* bixbyite Y₂O₃, N_O-Vac_Y pair, charge -3, spin 1/2, on the Y site with 6 O at a mean 2.28 Å, about C1 symmetry, nucleus: Y with 1 N at 2.22 Å and 5 O at 2.27 to 2.36 Å, 2.22 Å from the atom with the most spin: r²SCAN on HSE06 geometries (remark: the isotropic part lacks core polarization) isotropic part of the ⁸⁹Y hyperfine tensor 7.34 MHz, ⁸⁹Y dipolar hyperfine coupling constant T (A∥ = A_iso + 2T) -1.28 MHz